{"formula": "hydroxylated wurtzite ZnO(10-10) with 3.0 terminal OH, 3.0 bridging OH and 3.0 H2O per nm²", "case": "Zr atom (in Cl3Zr; bonded to 3 Cl, and to 3 O of the surface) of the adsorbed product of the step O-H* + ZrCl4 → O-ZrCl3* + HCl, adsorbed at a surface density of 0.75 × 10¹⁴ per cm²", "xc": "r²SCAN ΔSCF on r²SCAN+rVV10 geometries", "remark": "not checked against measurements; the product may have lower forms; less sure, as electrons probably drifted into a level that the hole pulls down; less sure for a transition metal in a compound", "ΔEB(Zr 3d5/2) relative to Zr bound to 4 Cl in ZrCl4(g) [eV]": -2.47, "final-state contribution to the Zr 3d5/2 core-level shift relative to Zr bonded to 4 Cl in gas-phase ZrCl4 [eV]": -1.17}
{"formula": "hydroxylated monoclinic ZrO2(-111), with 4.5 bridging OH per nm²", "case": "surface Zr atom (bonded to 7 O, and to O of the adsorbate; 1.2 Å below the adsorbate-free surface's top heavy atom) beside intact adsorbed tricarbonyl(1,3-cyclohexadiene)ruthenium, coverage 0.75 per nm²", "xc": "r²SCAN ΔSCF on r²SCAN+rVV10 geometries", "remark": "its lab check passed, but had no case like this; less sure for a transition metal in a compound", "XPS chemical shift of Zr 3d5/2 from the substrate component [eV]": 0.51, "Zr 3d5/2 CLS in the initial-state approximation, relative to the substrate peak [eV]": 0.50, "final-state relaxation term in BE(Zr 3d5/2) − BE(substrate Zr 3d5/2) [eV]": 0.01}
{"formula": "hexagonal La2O3(0001) hydroxylated to 10.0 OH groups/nm²", "case": "Zr atom (in C9H24N3Zr; bonded to 3 N, and to 2 O of the surface) of the adsorbed product of the step O-H* + Zr(NEtMe)4 → O-Zr(NEtMe)3* + HNEtMe, adsorbed at a surface density of 0.83 × 10¹⁴ per cm²", "xc": "r²SCAN ΔSCF on r²SCAN+rVV10 geometries", "remark": "not checked against measurements; one of several forms of this termination; the surface is metastable, as it has a lower form; the product may have lower forms; a little less sure, as it converged slowly; less sure for a transition metal in a compound", "core-level Zr 3d5/2 binding-energy shift (relative to Zr bonded to 4 N in gaseous Zr(NEtMe)4) [eV]": -1.12, "final-state (screening) part of the Zr 3d5/2 shift (relative to Zr bonded to 4 N in gaseous Zr(NEtMe)4) [eV]": -0.64}
{"formula": "hydroxylated m-HfO2(-111) slab with 2.3 singly coordinated and 2.3 bridge-bonded OH groups per nm² of surface", "case": "Zr atom (in H2O2Zr; bonded to 2 O, and to 2 O of the surface) of the adsorbed product of the step O-H* + O-Zr(OH)3* → (O)2Zr(OH)2* + H2O (earlier: ZrCl4 binds at O-H and loses Cl as HCl, then H2O replaces the grafted group's Cl with OH, releasing HCl (three times)), adsorbed at a surface density of 0.76 × 10¹⁴ per cm²", "xc": "PBEsol ΔSCF on r²SCAN+rVV10 geometries", "remark": "not checked against measurements; the product may have lower forms; less sure for a transition metal in a compound", "ΔEB(Zr 3d5/2) relative to Zr bound to 4 Cl in ZrCl4(g) [eV]": -2.34}
{"formula": "bare Ge(100) p(2×2) surface with tilted dimers", "case": "Zr atom (in C9H17N2Zr; bonded to 2 N and 5 C, and to Ge of the surface) of the adsorbed product of the step ZrCp(NMe2)3 → Zr(C5H5)(NMe2)2* + NMe2*, adsorbed at a surface density of 0.78 × 10¹⁴ per cm²", "xc": "HSE06 ΔSCF on r²SCAN+rVV10 geometries", "remark": "not checked against measurements; the product may have lower forms; less sure, as electrons probably drifted into a level that the hole pulls down; less sure for a transition metal in a compound", "core-electron binding-energy shift, Zr 3d5/2, relative to Zr bonded to 3 N and 5 C in ZrCp(NMe2)3 gas [eV]": 0.01}
{"formula": "GaAs(110) (clean surface)", "case": "Zr atom (bonded to 4 N, and to As of the surface) of intact adsorbed Zr(NMe2)4, adsorbed at a surface density of 0.74 × 10¹⁴ per cm²", "xc": "HSE06 ΔSCF on r²SCAN+rVV10 geometries", "remark": "not checked against measurements; less sure, as electrons probably drifted into a level that the hole pulls down; less sure for a transition metal in a compound", "ΔBE(Zr 3d5/2) relative to Zr bonded to 4 N in gas-phase Zr(NMe2)4 [eV]": 0.67}
{"formula": "NiSi(010) (clean surface, Pnma indexing, b = shortest axis)", "case": "Zr atom (bonded to 4 N, and to Ni and Si of the surface) of intact adsorbed Zr(NMe2)4, adsorbed at a surface density of 0.44 × 10¹⁴ per cm²", "xc": "r²SCAN ΔSCF on r²SCAN+rVV10 geometries", "remark": "not checked against measurements; the thin slab distorts; the surface is metastable, as it has a lower form; partly dissociated, with a bond stretched by over 18%; less sure for a transition metal in a compound", "core-level Zr 3d5/2 binding-energy shift (relative to Zr bonded to 4 N in gaseous Zr(NMe2)4, after adding the adsorbate-free surface's work function) [eV]": 0.08, "initial-state part of the Zr 3d5/2 shift (relative to Zr bonded to 4 N in gaseous Zr(NMe2)4, after adding the adsorbate-free surface's work function) [eV]": 2.67, "final-state (screening) part of the Zr 3d5/2 shift (relative to Zr bonded to 4 N in gaseous Zr(NMe2)4, after adding the adsorbate-free surface's work function) [eV]": -2.59}
{"formula": "TiN(111) slab capped by a complete layer of NH in place of the next N plane", "case": "Zr atom (in C6H18N3Zr; bonded to 3 N, and to 3 N of the surface) of the adsorbed product of the step N-H* + Zr(NMe2)4 → N-Zr(NMe2)3* + HNMe2, adsorbed at a surface density of 1.08 × 10¹⁴ per cm²", "xc": "r²SCAN ΔSCF on r²SCAN+rVV10 geometries", "remark": "not checked against measurements; an idealized termination; the product may have lower forms; less sure for a transition metal in a compound", "core-level Zr 3d5/2 binding-energy shift (relative to Zr bonded to 4 N in gaseous Zr(NMe2)4, after adding the adsorbate-free surface's work function) [eV]": -2.10, "initial-state part of the Zr 3d5/2 shift (relative to Zr bonded to 4 N in gaseous Zr(NMe2)4, after adding the adsorbate-free surface's work function) [eV]": -0.24, "final-state (screening) part of the Zr 3d5/2 shift (relative to Zr bonded to 4 N in gaseous Zr(NMe2)4, after adding the adsorbate-free surface's work function) [eV]": -1.86}